With HSE06 hybrid DFT, we obtain for K2MoOCl5 (space group I4mm) a computed smallest direct band-gap energy Eg,dir of 3.04 eV.